Calculated properties

- gas-phase reaction Si(NMe2)3(NEtMe) → Si(NMe2)3 + NEtMe: PBE0-D3(BJ) Si-N bond length to the leaving ligand in the reactant 1.720 Å, Wiberg-Mayer bond order to the leaving group (total) 0.81, relaxed force constant of the dissociating bond 414 N/m, Q$_{Bader}$(L), L = leaving ligand, reactant geometry -0.79 e, electronic bond dissociation energy without fragment relaxation 421 kJ mol⁻¹
- gas-phase reaction Si(hmds)(OMe)3 → Si(OMe)3 + hmds, hmds: bis(trimethylsilyl)amido: PBE0-D3(BJ) Si-N bond length to the leaving ligand in the reactant 1.710 Å, Wiberg-Mayer bond order to the leaving group (total) 0.85, relaxed force constant of the dissociating bond 418 N/m, Q$_{Bader}$(L), L = leaving ligand, reactant geometry -0.76 e, electronic bond dissociation energy without fragment relaxation 525 kJ mol⁻¹
- gas-phase reaction SiH3(NSi2H6) → SiH3 + NSi2H6, NSi2H6: disilylamido: PBE0-D3(BJ) Si-N bond length to the leaving ligand in the reactant 1.735 Å, Wiberg-Mayer bond order to the leaving group (total) 0.85, relaxed force constant of the dissociating bond 389 N/m, Q$_{Bader}$(L), L = leaving ligand, reactant geometry -0.79 e, electronic bond dissociation energy without fragment relaxation 461 kJ mol⁻¹
- the gas-phase reaction SiCl2(NCMe) → SiCl2 + MeCN, NCMe: acetonitrile: PBE0-D3(BJ) Si-N bond length to the leaving ligand in the reactant 1.999 Å, Wiberg-Mayer bond order to the leaving group (total) 0.52, relaxed force constant of the dissociating bond 60 N/m, Q$_{Bader}$(L), L = leaving ligand, reactant geometry -0.02 e, electronic bond dissociation energy without fragment relaxation 60 kJ mol⁻¹
- gas-phase reaction SiH3(NHEt) → SiH3 + NHEt: PBE0-D3(BJ) Si-N bond length to the leaving ligand in the reactant 1.715 Å, Wiberg-Mayer bond order to the leaving group (total) 0.91, relaxed force constant of the dissociating bond 406 N/m, Q$_{Bader}$(L), L = leaving ligand, reactant geometry -0.77 e, electronic bond dissociation energy without fragment relaxation 408 kJ mol⁻¹
- the gas-phase reaction Si(NH2)3(NMe2) → Si(NH2)3 + NMe2: PBE0-D3(BJ) Si-N bond length to the leaving ligand in the reactant 1.720 Å, Wiberg-Mayer bond order to the leaving group (total) 0.82, relaxed force constant of the dissociating bond 413 N/m, Q$_{Bader}$(L), L = leaving ligand, reactant geometry -0.79 e, electronic bond dissociation energy without fragment relaxation 413 kJ mol⁻¹
- gas-phase reaction SiCl(NH2)3 → SiCl(NH2)2 + NH2: PBE0-D3(BJ) Si-N bond length to the leaving ligand in the reactant 1.705 Å, Wiberg-Mayer bond order to the leaving group (total) 0.86, relaxed force constant of the dissociating bond 409 N/m, Q$_{Bader}$(L), L = leaving ligand, reactant geometry -0.78 e, electronic bond dissociation energy without fragment relaxation 469 kJ mol⁻¹
- gas-phase reaction SiMe(NMe2)3 → SiMe(NMe2)2 + NMe2: PBE0-D3(BJ) Si-N bond length to the leaving ligand in the reactant 1.723 Å, Wiberg-Mayer bond order to the leaving group (total) 0.82, relaxed force constant of the dissociating bond 407 N/m, Q$_{Bader}$(L), L = leaving ligand, reactant geometry -0.79 e, electronic bond dissociation energy without fragment relaxation 404 kJ mol⁻¹
- gas-phase reaction SiMe3(NEtMe) → SiMe3 + NEtMe: PBE0-D3(BJ) Si-N bond length to the leaving ligand in the reactant 1.733 Å, Wiberg-Mayer bond order to the leaving group (total) 0.85, relaxed force constant of the dissociating bond 386 N/m, Q$_{Bader}$(L), L = leaving ligand, reactant geometry -0.79 e, electronic bond dissociation energy without fragment relaxation 396 kJ mol⁻¹
- gas-phase reaction SiCl2(NMe3) → SiCl2 + NMe3: PBE0-D3(BJ) Si-N bond length to the leaving ligand in the reactant 2.070 Å, Wiberg-Mayer bond order to the leaving group (total) 0.51, relaxed force constant of the dissociating bond 92 N/m, Q$_{Bader}$(L), L = leaving ligand, reactant geometry 0.05 e, electronic bond dissociation energy without fragment relaxation 141 kJ mol⁻¹
- the gas-phase reaction Si(NMe2)(OH)3 → Si(OH)3 + NMe2: PBE0-D3(BJ) Si-N bond length to the leaving ligand in the reactant 1.697 Å, Wiberg-Mayer bond order to the leaving group (total) 0.84, relaxed force constant of the dissociating bond 446 N/m, Q$_{Bader}$(L), L = leaving ligand, reactant geometry -0.77 e, electronic bond dissociation energy without fragment relaxation 425 kJ mol⁻¹
- gas-phase reaction Si(NHtBu)(NMe2)3 → Si(NMe2)3 + NHtBu: PBE0-D3(BJ) Si-N bond length to the leaving ligand in the reactant 1.716 Å, Wiberg-Mayer bond order to the leaving group (total) 0.84, relaxed force constant of the dissociating bond 418 N/m, Q$_{Bader}$(L), L = leaving ligand, reactant geometry -0.77 e, electronic bond dissociation energy without fragment relaxation 453 kJ mol⁻¹